First-principles data

Mo2SbS2 (space group P2_1/m), -2% uniaxial strain along [001]
functional: GGA-PBE
density of states within about 0.2 eV of the Fermi level: 0.337 states/eV per atom
energy relative to the unstrained cell: 2.041 meV/atom
uniaxial stress, positive in tension: -1.640 GPa

SnPbZn2 (space group Pm), +2% biaxial strain in the (001) plane
functional: GGA-PBEsol
density of states within about 0.2 eV of the Fermi level: 0.414 states/eV per atom
mean Fermi velocity: 10.66 10⁵ m/s